Calculated properties

compound	system	functional	remark	result
Si at Ti's lattice site in an m-HfO₂(010) stack between TiN(001) electrodes, excess O 7.5 nm⁻²	at interface 1 in the electrode's terminating plane, bound to 5 N + 1 O, defect density 9.4×10¹³ per cm²	r²SCAN	one site in one model; not checked against measurements	ΔEf at EF = EF(electrode), w.r.t. Si and hcp-Ti 2.86 eV
Cl on O's site in a stack of amorphous HfO2 and amorphous SiO2 between TiN(001) electrodes with 1.7 more O per nm²	11.3 Å from the electrode's outer plane at interface 1 (with the amorphous HfO2) and 0.9 Å from the boundary between the oxides, in the amorphous HfO2, at a site bonded to 3 Hf, 8.6×10¹³ per cm²	LAK	one site in one model; includes a wider rearrangement of the stack; a lone defect's would differ; not checked against measurements	formation energy at the metal gate Fermi level, chemical potentials from Cl₂ and O₂ molecules 2.87 eV